Computed values

We ran r2SCAN with HSE06 band edges on cobalt on the titanium site in Ruddlesden–Popper NaNdTiO$_4$ (space group P4/nmm) (remark: further charges may be stable; The perfect crystal gains by a distortion that a defect or a carrier set off in another calculation, so it is probably unstable at 0 K, and these numbers are for the undistorted form; 4f levels left out) and found that its (-/2-) level relative to the valence band maximum is 3.66 eV and its (-/2-) level's depth below the conduction band minimum is 0.62 eV.

We ran DFT-HSE06 on fluorine on the oxygen site in bodieite (Bi$_2$(SO$_4$)(TeO$_3$)$_2$) (site 8f at 0.2 0.27 0.62) (remark: further charges may be stable) and found that its (+/-) level relative to the valence band maximum is 3.14 eV and its (+/-) level's depth below the conduction band minimum is 1.80 eV.

When fluorine on the selenium site in SrLaAgSe$_2$S (space group Cmcm) is calculated with DFT-HSE06 (remark: further charges may be stable), the (+/-) level relative to the valence band maximum is 2.17 eV and the (+/-) level's depth below the conduction band minimum is 0.14 eV.

We ran DFT-HSE06 on sulfur on the arsenic site next to a vacancy on the gallium sublattice in CuAu-I ordered In$_{0.5}$Ga$_{0.5}$As (space group P$\bar{4}$m2) (an ordered alloy) (remark: S_As–v_Ga(0) may not be converged) and found that its (0/-) level relative to the valence band maximum is 0.05 eV and its (0/-) level's depth below the conduction band minimum is 0.58 eV.

We ran DFT-HSE06 on a sulfur-on-cadmium antisite defect in CdBeS$_2$ (space group I$\bar{4}$2d) and found that its (+/0) level relative to the valence band maximum is 0.66 eV, its (+/0) level's depth below the conduction band minimum is 2.87 eV, its (0/-) level relative to the valence band maximum is 2.18 eV, its (0/-) level's depth below the conduction band minimum is 1.34 eV, its (-/2-) level relative to the valence band maximum is 2.39 eV and its (-/2-) level's depth below the conduction band minimum is 1.13 eV.

We ran DD-RSH-CAM on chromium on the indium site in In$_6$WO$_{12}$ (space group R$\bar{3}$) and found that its (0/-) level relative to the valence band maximum is 4.27 eV and its (0/-) level's depth below the conduction band minimum is 0.42 eV.

We ran r2SCAN+rVV10 with HSE06 band edges on a vacancy on the copper sublattice in sulvanite-type Cu$_3$VTe$_4$ and found that its (0/-) level relative to the valence band maximum is 0.08 eV and its (0/-) level's depth below the conduction band minimum is 1.02 eV.

We ran DFT-HSE06 on nitrogen on the sulfur site in 1T-ZrS$_2$ (space group P$\bar{3}$m1) (remark: further charges may be stable) and found that its (+/-) level relative to the valence band maximum is 0.06 eV and its (+/-) level's depth below the conduction band minimum is 1.65 eV.